TiSi₂C₃ (space group No. 156)
functional: M06-2X
calculated band gap: 3.72 eV

IrLiRb₂Br₆ (space group No. 164), +1.2% biaxial strain in the (11-20) plane
functional: r2SCAN+SOC
calculated band gap: 1.83 eV

In₂BN₂P (space group No. 44)
functional: MVS
calculated band gap: 0.61 eV

Al₃Ga₄PAs₆ (space group No. 160), +3% uniaxial strain along [0001], other dimensions held
functional: DD-r2SCANH
calculated band gap: 1.62 eV

TaCrSrBaO₆ (space group No. 216), at 2 GPa
functional: HSE12
remark: not the ground state
calculated band gap: 4.46 eV

ordered Sc₀.₅Al₀.₅N (space group No. 115), at 8 GPa
functional: TPSS
calculated band gap: 2.06 eV

Sc2AlGa (space group P4/mmm)
functional: r2SCAN+rVV10
calculated band gap: 0.00 eV

PdAgH₃ (space group No. 194), on the lattice of KPdH3
functional: DFT-PBEsol
calculated band gap: 0.00 eV

SrHN (space group No. 107)
functional: DFT-PBEsol
calculated band gap: 1.73 eV

SnPt₂Ir (space group No. 123)
functional: DFT-r2SCAN
calculated band gap: 0.00 eV

Sn₂Pb₃S₃Se₂ (space group No. 160), at 2 GPa
functional: revPBE0+SOC
calculated band gap: 0.89 eV

zincblende Si₀.₅Ge₀.₅, +3.6% uniaxial strain along [001]
functional: DD-RSH-CAM
calculated band gap: 0.78 eV
lab value: Si0.5Ge0.5 (alloy, amorphous): optical gap 1.45 eV (film, hydrogenated a-Si,Ge:H, about 50 at.% Ge, glow discharge, Tauc plot)

Bi₄Ga₄CdTe (space group No. 160), +3% biaxial strain in the (11-20) plane
functional: vdW-DF-C09
calculated band gap: 0.00 eV

Ag₂Ca (space group No. 74)
functional: r2SCAN+D3(BJ)
calculated band gap: 0.00 eV

antimony telluride (Sb₂Te₃) (space group No. 164)
functional: optB88-vdW
calculated band gap: 0.23 eV
lab value: Sb2Te3 (phase not stated): band gap 0.3 eV (approximate value, p-type)

Zn4SSeTe2 (space group P3m1)
functional: PBEsol+D3(BJ)
calculated band gap: 0.67 eV

silicon carbide (SiC) (space group No. 156), -3% uniaxial strain along [11-20]
functional: DFT-PBEsol
calculated band gap: 1.30 eV
lab value: unstrained SiC (α (hexagonal), P63mc): band gap 2.9 eV

ordered Mg₀.₅Zn₀.₅O (space group No. 115)
functional: DFT-HSE06
calculated band gap: 3.55 eV
lab value: Mg0.5Zn0.5O (alloy): band gap 4.5 eV (film)

Al₃Sc₃N₂O₆ (space group No. 12)
functional: WC
calculated band gap: 2.86 eV

Ca₄Na₄AsP₃ (space group No. 215)
functional: evGW0@r2SCAN
calculated band gap: 2.91 eV

AgInRuH6 (space group P312)
functional: DFT-PBEsol
calculated band gap: 0.21 eV

beryllium oxide (BeO) (space group No. 216)
functional: DFT-HSE06
calculated band gap: 8.68 eV
lab value: BeO (P63mc): band gap 10.6 eV

AlGa₃PAs₃ (space group No. 25)
functional: vdW-DF3-opt1
calculated band gap: 0.83 eV

NbOsP (space group F-43m)
functional: PBEsol+DMFT
calculated band gap: 0.26 eV